Simulation summary

Crystal & Symmetry & Case & Functional & Remark & Result \\
\hline
Al2In2As3Sb & Amm2 & - & MACE-MPA-0 (machine-learned potential) & - & S-wave velocity of the polycrystalline material 2.279 km s⁻¹; Debye temperature from elastic constants 250.5 K \\
SnIn & Pm-3m & Al on the In site (Al_In), 1 in 16 & PBEsol & doubtful & energy of substitution 0.29 eV \\